DFT results

Crystal, Symmetry, System, Method, Remark, Result
MoCo, -, "(101) film, about 8 Å thick ({111} on the underlying cubic axes), with Ni for the outermost Co", GGA-PBEsol, -, density of states within about 0.2 eV of the Fermi level 0.897 states/eV per atom
NbN, -, "(11-20)-cut slab, t ≈ 9 Å, outermost Nb atoms replaced with Ta", GGA-PBE, -, work function 4.47 eV
AlGa₂As₃(11-20) surface, P3m1, t_film = 8.0 Å, HSE06@PBE, -, electron affinity 3.78 eV
Cd₂MgSeTe₂, P3m1, -, GLLB-SC, -, hole mass (harmonic mean over directions) 0.291 m_e
B₆P, R-3m, "substitutional S on the P site (S_P), sublattice concentration 1/4", r2SCAN meta-GGA, -, net spin moment of the cell 0.998 μB; largest spin moment on one atom 0.351 μB
Al4P2AsSb, R3m, "(11-20) surface, 6.1 Å film", DFT-LDA, doubtful: it includes the strain energy of another functional's geometry, surface energy 0.89 J/m²
Fe, -, "(0001)-cut slab, t ≈ 10 Å, outermost Fe atoms replaced with Co", DFT-LDA, doubtful, density of states within about 0.2 eV of the Fermi level 1.073 states/eV per atom; spin polarisation near the Fermi level -7.10 %; largest spin moment on one atom 1.544 μB
MgZnTe2, P3m1, "(11-20) surface, 8.9 Å film", GGA-PBE, -, ionization potential 5.60 eV